Calculated properties

Formula & Method & VBM of the film relative to the substrate [eV] & CBM of the film relative to the substrate [eV] \\
\hline
ZrSe$_{2}$(0001)/Si(111) heterointerface, coincidence cell 2 & r2SCAN+rVV10 with HSE06 band edges & 0.141 & -0.129 \\
CdCN$_{2}$(01$\bar{1}$2)/BaO$_{2}$(001) heterointerface & r2SCAN+rVV10 with HSE06 band edges & 0.338 & 0.0787 \\
AlN(11$\bar{2}$0)/RuAl$_{2}$(101) heterointerface & r2SCAN+rVV10 with HSE06 band edges & -2.83 & 2.22 \\
RhF$_{3}$(01$\bar{1}$2)/MgV$_{2}$O$_{6}$(001) heterointerface & r2SCAN+rVV10 with HSE06 band edges & 0.256 & -0.523 \\
SnS(100)/Bi$_{2}$O$_{2}$Se(101) heterointerface & r2SCAN+rVV10 with HSE06 band edges & 0.995 & 1.28 \\
CaWO$_{4}$(001)/Sb$_{2}$Te$_{3}$(0001) heterointerface & r2SCAN+rVV10 with HSE06 band edges & -3.59 & 1.78 \\
CaWO$_{4}$(112)/In$_{2}$Se$_{3}$(10$\bar{1}$0) heterointerface & r2SCAN+rVV10 with HSE06 band edges & -2.71 & 1.01 \\
4H SiC(10$\bar{1}$0)/ZnSiN$_{2}$(100) heterointerface, coincidence cell 2 & r2SCAN+rVV10 with HSE06 band edges & 0.0916 & -1.65 \\
GeF$_{2}$(101)/CdCN$_{2}$(01$\bar{1}$2) heterointerface & r2SCAN+rVV10 with HSE06 band edges & -2.00 & -0.456 \\
P63mc AlN(10-10) on Fm-3m NaH(100) & r2SCAN+rVV10 with HSE06 band edges & 1.36 & 2.10 \\
Pmmn CrSBr(001) on Fm-3m PbTe(100) & r2SCAN+rVV10 with HSE06 band edges & -1.85 & -0.498 \\
RbLuS$_{2}$(0001)/Ag$_{3}$PSe$_{4}$(010) heterointerface & r2SCAN+rVV10 with HSE06 band edges & 1.22 & 3.12 \\
MgV$_{2}$O$_{6}$(001)/Ga$_{2}$AsP(100) [zincblende (110)] heterointerface & r2SCAN+rVV10 with HSE06 band edges & -2.69 & -0.465 \\
MgSe(100)/MgAs$_{4}$(101) heterointerface & r2SCAN+rVV10 with HSE06 band edges & -1.17 & -0.0327 \\
La$_{2}$O$_{2}$Se(01$\bar{1}$1)/Xe(100) heterointerface & r2SCAN+rVV10 with HSE06 band edges & 3.09 & -0.615 \\
tetragonal PbTiO$_{3}$(100)/ZnTe(110) heterointerface & r2SCAN+rVV10 with HSE06 band edges & -1.09 & -0.265 \\